## SrNb2O6 (space group Pbam)
r²SCAN results
remark: has imaginary modes
minimum phonon frequency (negative if imaginary): -76 1/cm
frequency of the highest phonon mode: 904 1/cm
highest long-wavelength LO phonon frequency ωLO: 875 1/cm

## monoclinic double perovskite CrO₆SbSr₂ (space group C2/m)
r²SCAN+U results
remark: has imaginary modes
minimum phonon frequency (negative if imaginary): -20 1/cm
frequency of the highest phonon mode: 796 1/cm

## filled skutterudite As₁₂Fe₄La
r²SCAN results
remark: has imaginary modes
minimum phonon frequency (negative if imaginary): -117 1/cm
frequency of the highest phonon mode: 304 1/cm

## Nb2O5 (space group C2)
r²SCAN results
remark: has imaginary modes
minimum phonon frequency (negative if imaginary): -149 1/cm
frequency of the highest phonon mode: 834 1/cm
highest long-wavelength LO phonon frequency ωLO: 833 1/cm